At the AM05 level, Au substituting for Pt in HfPtNi4 (F-43m) (1 in 4) shows a DOS within ~0.4 eV of EF of 1.097 states/eV per atom.
At the AM05 level, Rb2RuCl4Br2 (I4/mmm) shows a DOS within ~0.4 eV of EF of 0.466 states/eV per atom, a spin polarisation in the vicinity of the Fermi level of -83.10 % and a highest spin moment of any atom of 1.406 Bohr magnetons.
According to GGA-PBEsol, Co substituting for Pt in PtAgF4 (Fmmm) (1 in 4) (remark: doubtful) has a DOS within ~0.4 eV of EF of 0.851 states/eV per atom, a spin polarisation in the vicinity of the Fermi level of -39.50 % and a net spin magnetisation per cell of 4.83 Bohr magnetons.
At the GGA-PBEsol level, an iron-for-manganese substitution (14-fold site) in ThMn12 (I4/mmm) (1 in 24) (remark: doubtful: the cells may be in different spin or electronic states, so their differences needn't come from the stated change) shows a DOS within ~0.4 eV of EF of 1.383 states/eV per atom, a spin polarisation in the vicinity of the Fermi level of -1.05 %, a net spin magnetisation per cell of 0.588 Bohr magnetons and a highest spin moment of any atom of 1.361 Bohr magnetons.
According to HISS, Cl substituting for C (next to 3 Mo and 3 Zr) in Zr2Mo2C3 (P-1) (1 in 15) has a DOS within ~0.4 eV of EF of 0.300 states/eV per atom.
According to r²SCAN+rVV10, Ti2Ni2Zn3 (R-3m) has a DOS within ~0.4 eV of EF of 0.455 states/eV per atom.
At the r²SCAN level, a neutral vacancy on the sulfur sublattice (next to 2 Mo and 1 Ti) in TiMo3S6Se2 (Pmm2) (24-atom cell) shows a DOS within ~0.4 eV of EF of 0.215 states/eV per atom.
At the GGA-PBEsol level, Al substituting for Ti in B11 TiAu (P4/nmm) (1 in 16) shows a DOS within ~0.4 eV of EF of 0.628 states/eV per atom.
At the r²SCAN level, a neutral lanthanum interstitial in La2PdSi3 (P6/mmm) (24-atom cell) shows a DOS within ~0.4 eV of EF of 0.387 states/eV per atom.
According to GGA-PBEsol, Mn4Ru8SbAs3 (Pm-3m) has a DOS within ~0.4 eV of EF of 0.607 states/eV per atom, a spin polarisation in the vicinity of the Fermi level of 76.18 %, a highest spin moment of any atom of 3.393 Bohr magnetons, a magnetocrystalline anisotropy energy (positive for an easy axis) of 0.000 meV per atom, a uniaxial magnetocrystalline anisotropy constant Ku (positive for easy axis) of 0.000 MJ/m³ and an atomic orbital magnetic moment (most magnetic element) of 0.035 Bohr magnetons.
At the PBEsol+U level, neutral antisite iridium on the zinc sublattice in Y2Ir3Zn (R-3m) (24-atom cell) shows a DOS within ~0.4 eV of EF of 0.685 states/eV per atom.
According to r²SCAN+SOC, a neutral boron interstitial defect in TaPt12Al3 (P4/mmm) (32-atom cell) has a DOS within ~0.4 eV of EF of 0.317 states/eV per atom.